| crystal | space group | system | method | result |
|---|---|---|---|---|
| PbTe | Pnma, No. 62 | at the lattice parameters of TiTe | DFT (LDA) | density of states within about 0.4 eV of the Fermi level 0.367 states/eV per atom; highest zone-centre vibration of the computed cell 226.2 cm⁻¹ |
| Ti2C | Pbcn, No. 60 | - | LAK | density of states within about 0.4 eV of the Fermi level 0.706 states/eV per atom; energy relative to the Fd-3m structure 60.08 meV/atom |
| SrNiGe3 | Fmm2, No. 42 | - | HSE12s | density of states within about 0.4 eV of the Fermi level 0.273 states/eV per atom |
| Ti6Li2ZnSn3 | C2/m, No. 12 | - | DFT-PBEsol | density of states within about 0.4 eV of the Fermi level 0.978 states/eV per atom; shear modulus (Hill average) 50.65 GPa; Young's modulus (Hill average) 129.9 GPa; highest zone-centre vibration of the computed cell 425.2 cm⁻¹; energy of mixing from Ti2ZnSn and Ti2LiSn in the P4/mmm structure -1.600 meV/atom; Poisson's ratio (Hill average) 0.283 |
| CaZnCdGaAl | C2, No. 5 | - | rVV10 | density of states within about 0.4 eV of the Fermi level 0.335 states/eV per atom |
| HfAg | P4/nmm | - | DFT (LDA) | density of states within about 0.4 eV of the Fermi level 0.516 states/eV per atom |
| Ru2CoPtNi2Al6 | I4mm, No. 107 | - | optB88-vdW | density of states within about 0.4 eV of the Fermi level 0.379 states/eV per atom; spin polarisation near the Fermi level -0.18 %; largest spin moment on one atom 0.459 μB |
| BaMgCdGe2 | F222 | - | BEEF-vdW | density of states within about 0.4 eV of the Fermi level 0.373 states/eV per atom; energy of mixing from BaMg2Ge2 and BaCd2Ge2 in the I4/mmm structure -4.897 meV/atom |
| MgIn2Ru3Ir3Sn3 | Imm2, No. 44 | - | rMS-RPBEl | density of states within about 0.4 eV of the Fermi level 0.287 states/eV per atom |
| TaTiCo4Al4 | Cmmm, No. 65 | - | HISS | density of states within about 0.4 eV of the Fermi level 0.271 states/eV per atom; spin polarisation near the Fermi level -1.02 %; largest spin moment on one atom 1.849 μB |
| Ta2RhAu3 | Pm, No. 6 | - | DFT-HSE06 | density of states within about 0.4 eV of the Fermi level 0.480 states/eV per atom; energy of mixing from TaRh2 and TaAu2 in the Cmcm structure 37.99 meV/atom |
| Zr6Ta3IrRh2 | Cmmm | - | DFT (LDA) | density of states within about 0.4 eV of the Fermi level 0.913 states/eV per atom |
| Ca2P | R-3m, No. 166 | - | r2SCAN+rVV10 | density of states within about 0.4 eV of the Fermi level 0.465 states/eV per atom |
| Ti4NbS5Se5 | P3m1 | - | r2SCAN+rVV10 | density of states within about 0.4 eV of the Fermi level 0.351 states/eV per atom |
| InGa5NPBi4 | Pmm2, No. 25 | - | optB88-vdW | density of states within about 0.4 eV of the Fermi level 0.151 states/eV per atom |
| CuIr2Sn2 | C2/m, No. 12 | - | DFT-HSE06 | density of states within about 0.4 eV of the Fermi level 0.406 states/eV per atom |